## bare Rh(111) slab, surface Rh atom (bonded to H and 9 Rh; level with the adsorbate-free surface's top heavy atom; one of 4 alike) beside reacted SiH2(NMe2)2 (split into C4H12N2Si (on Rh) and 2 × H (on Rh)), areal coverage of 1.01 per square nanometer
r2SCAN ΔSCF on r2SCAN+rVV10 geometries results
remark: its lab check passed, but had no case like this; other products may be lower
binding energy E_b of the rhodium 3d5/2 level with respect to the Fermi energy after calibration to one experimental line: 306.81 eV
ΔE_B(Rh 3d5/2) relative to the substrate line: -0.41 eV
Rh 3d5/2 core-level shift excluding final-state screening, relative to the same line of the substrate: -0.46 eV
final-state contribution to the Rh 3d5/2 core-level shift relative to the substrate peak: 0.05 eV